According to sX-LDA, a (111) slab of AuCu3-type YTl3 (space group Pm-3m) (slab thickness = 8.1 Å) (remark: doubtful: it includes the strain energy of another functional's geometry) has a surface formation energy of 0.7 J m-2.
According to PET-OMat-S (machine-learned potential), Hf2Zr2Zn2In5 (space group Pm) has an E_form of -0.2 eV per atom.
At the HSE06+D3(BJ) level, a V(Sn)^0 center (next to 5 S and 1 Se) in Sn2Pt2S5Se3 (space group Pm) (24-atom supercell, elemental reference states) (remark: doubtful: it includes the strain energy of another functional's geometry) shows a formation energy of 6.5 eV.
According to r2SCAN, SrScCuTe3 (space group Cmcm) has an atomic volume of 28 Å^3/atom.
According to PBEsol, a (10-10) slab of Nb2Mn3Al (space group P6_3/mmc) (slab thickness = 4.2 Å) has a work function of 4.0 eV.
At the LDA level, the (110) surface of Ti4VPd3 (space group P4/mmm) (10.2 Å film) shows a calculated VBM–CBM gap of 0.0 eV.
At the HSEsol level, Ga4AsP2Bi (space group P-42m) shows a calculated VBM–CBM gap of 0.5 eV.
According to TASK, AgCdHgBSe4 (space group I-4) has a direction-averaged hole mass mh (harmonic mean) of 0.229 mₑ.
At the r²SCAN+D3(BJ) level, GaSF (space group R3m) shows a unit cell dimension a of 3.630 Å, a length of lattice vector c of 15.00 Å, a D_calc of 3.516 g/cm³, a ⟨dNN⟩ of 1.934 Å and an average spacing between adjacent layers of 4.999 Å.
According to mBEEF, a (110) slab of Al2SiTe (space group I-42d) (slab thickness = 10.5 Å) (remark: doubtful: it includes the strain energy of another functional's geometry) has a surface formation energy of 0.7 J m-2.
According to PET-OMat-S (machine-learned potential), a (101) slab of BaPbCl4 (space group P4/mmm) (slab thickness = 4.1 Å) has a surface formation energy of 0.2 J m-2.
According to r2SCAN, a (11-20) slab of Ti2RhN (space group R-3m) (slab thickness = 8.7 Å) has an electronic density of states near the Fermi level (within about 0.2 eV) of 0.807 states/eV per atom.
According to r2SCAN, a (010) slab of InGaAlP3 (space group Cc) (slab thickness = 5.9 Å) has a surface formation energy of 1.0 J m-2.
At the r2SCAN level, a neutral Si-on-Mg antisite (7-fold site) in Mg6La2Si3 (space group P31m) (66-atom cell, from the pure elements) shows a formation energy of 1.2 eV.
At the r²SCAN+rVV10 level, a (010) slab of ZrTaC2 (space group Pmmn) (slab thickness = 6.8 Å) shows a work function of 3.4 eV.
According to HSE06, Rb3CrH6 (space group Fm-3m) has an atomic volume of 17 Å^3/atom.